First-principles data

Task: estimate the r²SCAN result for NaCaAlF6 (P21/c).
Answer: average QTAIM atomic volume of Na 8.2 Å3, average QTAIM atomic volume of Ca 12.0 Å3, average QTAIM atomic volume of Al 3.0 Å3 and average QTAIM atomic volume of F 15.1 Å3

Q: What does r²SCAN+rVV10 give for Rb2AuBi (Cmcm)?
A: The elastic modulus c11 is 33.6 GPa, the elastic modulus c12 is 11.2 GPa, the elastic modulus c13 is 4.8 GPa, the elastic modulus c22 is 34.7 GPa, the elastic modulus c23 is 17.4 GPa and the elastic modulus c33 is 22.1 GPa.

Q: What does r²SCAN give for LaPtGe3 (I4mm)?
A: The bulk modulus K is 105 GPa.

Q: What does r²SCAN shifted to the HSE06 gap give for CsOsF6 (R-3)?
A: The n(E ⊥ c) at 589 nm is 1.59 and the n_c(589 nm) is 1.60.